Simulation summary

| compound | symmetry | system | theory | remark | result |
|---|---|---|---|---|---|
| Si$_2$CN$_4$ | No. 41 | Mn$_\text{Si}$ | HSE06 | this method missed its lab check | most positive stable charge 1 e; lowest thermodynamically stable charge state -2 e |
| the third transition state in the aqueous cleavage of the Ge-Si bond of Ge(OH)3-SiH3 (a cluster model of SiGe) by water (helped by NH3) | - | 3 further explicit waters, etchant at 1 mol/L, associative path; at this point: H transfer | ωB97M-V/SMD//B3LYP-D4 | - | charge of the central Ge in Knizia's intrinsic atomic orbital scheme 1.75 e; leaving-silicon IAO charge -0.05 e |
| CaMgSi$_2$O$_6$ with an amorphous structure | - | one He atom, min.-energy site, 1 cell, d(center–nearest atom) = 2.6 Å in pristine glass, min. contact d(He···O) = 2.65 Å | r2SCAN+rVV10 | not checked against measurements; a learned potential made the glass | incorporation energy E$_{inc}$ (free-gas reference, negative means bound) 0.01 eV; zero-point energy (ZPE) contribution to the energy of solution 0.03 eV |
| Fe/Cu(100) (single adatom) | - | - | transition-state theory on r2SCAN+rVV10 | this method missed its lab check on barriers; the prefactor is assumed, and may be tenfold off | rate constant k$_{ex}$(25 °C) per path for exchange with a surface atom 0.050 s⁻¹; rate constant k$_{ex}$(100 °C) per path for exchange with a surface atom 32 s⁻¹; rate constant k$_{ex}$(250 °C) per path for exchange with a surface atom 50000 s⁻¹; rate constant k$_{ex}$(400 °C) per path for exchange with a surface atom 3e+06 s⁻¹ |